DFT results

Q: What does HSE06-D3(BJ)//r²SCAN+rVV10 give for the reaction Cl* + H* → HCl(g) (recombinative desorption) at neighbouring atoms of two dimers in one row (Ge-Cl and Ge-H) on otherwise clean Si(001)-2×1, with its top two layers of Ge (2.36 nm² cell) (remark: not checked against measurements; a state with two lone dangling bonds may have a lower, spin-polarized form)?
A: The energy of reaction to the separated products is 1.66 eV, the reaction energy, final state = products on the surface before desorption is 1.24 eV and the desorption energy E_des (gaseous product) is 0.42 eV.